Calculated properties

strained Si(111) (−2%) functionalized with ⅔ monolayer of H and ⅓ monolayer of I | HSE06 hybrid DFT | ionization energy I 5.20 eV | vacuum level relative to the conduction band minimum 4.29 eV
SrMo2N3 (space group P-6m2) | r2SCAN meta-GGA | D_calc 7.78 g cm⁻³ | cohesive energy per atom 5.22 eV per atom | total density of states (TDOS) at E_F 0.17 per eV per atom